Computed values

| compound | system | method | remark | result |
|---|---|---|---|---|
| low-density amorphous InGaZnO4 (5.53 g/cm³) | Ga atom (bonded to 4 O at 1.79 to 1.90 Å), melt-quench model no. 3, without defects | LAK on r²SCAN geometries | such values missed their lab check; a learned potential made the glass | C_Q (e²qQ/h) of ⁷¹Ga -16.5 MHz |
| amorphous Ga2O3 | Ga atom (with a share of the trapped electrons; neighbours O at 1.87, 1.90 and 1.93 Å; nearest metal Ga at 2.46 Å; 1.66 Å from the defect) at an O vacancy (charge 0; the missing O was bonded to 3 Ga; nearest metals Ga at 1.7 Å, Ga at 1.9 Å, Ga at 3.1 Å, Ga at 3.2 Å and Ga at 3.7 Å) | HSE06 on r²SCAN geometries | such values missed their lab check; a learned potential made the glass; includes a lasting rearrangement of the glass; the sign means little, as η is near 1 | C_Q (e²qQ/h) of ⁷¹Ga 14.7 MHz; EFG asymmetry parameter η 0.87 |
| amorphous In-Ga-O with In:Ga = 1:1 | Ga atom (bonded to 4 O; 3.11 Å from the defect) at an O vacancy (charge 0; the missing O was bonded to 2 In and 1 Ga; nearest metals In at 1.8 Å, In at 2.3 Å, Ga at 3.0 Å, Ga at 3.1 Å and Ga at 3.3 Å) | HSE06 on r²SCAN geometries | such values missed their lab check; a learned potential made the glass; the sign means little, as η is near 1 | C_Q (e²qQ/h) of ⁷¹Ga -13.0 MHz |
| amorphous In-Ga-O with In:Ga = 1:5 | Ga atom (bonded to 4 O; to 5 O without the defect; 3.90 Å from the defect) at interstitial H (charge -1; as H on metal; nearest metals Ga at 1.7 Å, In at 2.3 Å, Ga at 2.5 Å, In at 2.8 Å and In at 3.1 Å) | LAK on r²SCAN geometries | such values missed their lab check; a learned potential made the glass; usually not the lowest form at this charge | C_Q (e²qQ/h) of ⁷¹Ga -27.9 MHz |
| amorphous mixed oxide of indium, gallium and zinc in the atomic proportions 1:2:1 | Ga atom (bonded to 4 O at 1.85 to 1.88 Å), melt-quench model no. 2, without defects | HSE06 on r²SCAN geometries | such values missed their lab check; a learned potential made the glass | C_Q (e²qQ/h) of ⁷¹Ga -6.1 MHz |
| amorphous mixed oxide of indium, gallium and zinc in the atomic proportions 1:3:2 | Ga atom (bonded to 4 O at 1.80 to 1.87 Å) (the higher in coupling of 2 such), melt-quench model no. 7, without defects | HSE06 on r²SCAN geometries | such values missed their lab check; a learned potential made the glass | C_Q (e²qQ/h) of ⁷¹Ga 17.8 MHz |
| amorphous mixed oxide of indium, gallium and zinc in the atomic proportions 2:2:1 | Ga atom (bonded to 5 O; 3.65 Å from the defect) at interstitial H (charge +1; as a hydroxyl; nearest metals Zn at 2.3 Å, Zn at 2.5 Å, In at 2.7 Å, Ga at 2.9 Å and Ga at 3.0 Å) | DFT (r2SCAN) | such values missed their lab check; a learned potential made the glass; includes a lasting rearrangement of the glass | C_Q (e²qQ/h) of ⁷¹Ga -10.7 MHz; EFG asymmetry parameter η 0.39 |
| amorphous In-Ga-O with In:Ga = 1:2 | Ga atom (bonded to 5 O and 1 H; to 5 O without the defect; 1.84 Å from the defect) at an O vacancy holding one H (charge -1; as H on metal; the missing O was bonded to 2 In and 2 Ga; nearest metals Ga at 1.9 Å, Ga at 2.4 Å, In at 2.5 Å, In at 2.6 Å and In at 2.7 Å) | DFT (r2SCAN) | such values missed their lab check; a learned potential made the glass; metals trap two of the electrons, and in HSE06 such forms are almost never as stable as charge +1 | C_Q (e²qQ/h) of ⁷¹Ga -13.8 MHz; EFG asymmetry parameter η 0.76 |
| amorphous mixed oxide of indium, gallium and zinc in the atomic proportions 2:1:1 | Ga atom (bonded to 5 O; to 4 O without the defect; 3.75 Å from the defect) at an O vacancy (charge +2; the missing O was bonded to 2 In and 1 Ga; nearest metals In at 2.2 Å, Ga at 2.9 Å, Zn at 3.2 Å, In at 3.4 Å and Ga at 3.8 Å) | HSE06 on r²SCAN geometries | such values missed their lab check; a learned potential made the glass; the sign means little, as η is near 1 | C_Q (e²qQ/h) of ⁷¹Ga -16.8 MHz |
| amorphous Ga-Zn oxide (Ga:Zn = 5:1) | Ga atom (neighbours O at 1.94, 1.94, 1.97 and 2.11 Å; H at 1.55 Å; nearest metal Ga at 2.88 Å; 1.55 Å from the defect) at interstitial H (charge -1; as H on metal; nearest metals Ga at 1.6 Å, Ga at 2.4 Å, Ga at 2.9 Å, Ga at 3.0 Å and Zn at 3.1 Å) | HSE06 on r²SCAN geometries | such values missed their lab check; a learned potential made the glass; usually not the lowest form at this charge | C_Q (e²qQ/h) of ⁷¹Ga -36.5 MHz; EFG asymmetry parameter η 0.74 |
| amorphous In-Ga-Zn oxide (In:Ga:Zn = 3:1:2) | Ga atom (bonded to 4 O; 3.20 Å from the defect) at interstitial H (charge -1; as H on metal; nearest metals Zn at 1.7 Å, Ga at 1.8 Å, In at 2.6 Å, Ga at 3.2 Å and Zn at 3.2 Å) | HSE06 on r²SCAN geometries | such values missed their lab check; a learned potential made the glass; usually not the lowest form at this charge; the sign means little, as η is near 1 | C_Q (e²qQ/h) of ⁷¹Ga 7.8 MHz |